formula & space group & system & functional & remark & ⁹¹Zr anisotropic hyperfine coupling constant b (A∥ = a + 2b) [MHz] \\
\hline
monoclinic O$_2$Zr & No. 14 & interstitial O (O$_{\mathrm{i}}$), charge +1, spin 1/2, about C1 symmetry, nucleus: Zr with 7 O at 2.07 to 2.27 Å, 3.25 Å from the atom with the most spin & DD-PBE0 on HSE06 geometries & this charge is never the stable one; the isotropic part lacks core polarization & -0.37 \\